Q: What does HSE06 ΔSCF on r²SCAN geometries give for the nitrogen–hydrogen complex ($\mathrm{N_{Si}}$–$\mathrm{H_{i}}$) in diamond cubic Si in Fd$\bar{3}$m (charge 0, atom: Si with 1 H at 1.47 Å and 3 Si at 2.32 to 2.33 Å, 1.5 Å from the defect) (remark: such values missed their lab check; one k-point can split like atoms by about 0.3 eV; the frozen core may make Si's shifts 10 to 20% too large; it gave Si-H's shift the wrong sign; r2SCAN's shift here is over 100% off that measured for like bonds)?
A: The Si 2p core-level binding energy shift from the defect-free crystal is -0.33 eV.

Q: What does HSE06 ΔSCF give for a Si atom (bonded to 3 Si at 2.37 to 2.42 Å; 0.0 Å from the defect's centre; 0.3 Å into the Si from the Si/SiO2 interface at the channel's lower face) at a Si dangling bond (backed by three Si) (charge -1; 0.3 Å into the Si from the Si/SiO2 interface at the channel's lower face) in a stack of HfO2/SiO2 on Si(001) (model 2) (remark: atoms' shifts narrowly missed their lab check; one small model of the interface; the frozen core made Si's shifts 12% too large in test molecules)?
A: The Si 2p BE shift (zero at the mean line inside defect-free Si) is -1.47 eV.

Q: What does r²SCAN ΔSCF on HSE06 geometries give for a Si atom (bonded to 4 N at 1.69 to 1.80 Å; 2.0 Å into the amorphous Si3N4 from the interface at the N face (000-1) of GaN) in a stack of GaN capped with Si$_{3}$N$_{4}$ on its polar surfaces (remark: atoms' shifts narrowly missed their lab check; one small model of the interface; the frozen core made Si's shifts 12% too large in test molecules)?
A: The Si 2p XPS peak shift towards higher binding energy from the average position inside the amorphous Si$_{3}$N$_{4}$ is -0.16 eV.

Q: What does PBEsol ΔSCF on r²SCAN geometries give for the carbon–oxygen complex ($\mathrm{C_{Si}}$–$\mathrm{O_{i}}$) in quartz (SiO$_{2}$) in P3$_{2}$21 (charge 0, atom: Si with 4 O at 1.61 to 1.66 Å, 2.7 Å from the defect) (remark: such values missed their lab check; the frozen core may make Si's shifts 10 to 20% too large)?
A: The Si 2p core-level binding energy shift from the defect-free crystal is 0.26 eV.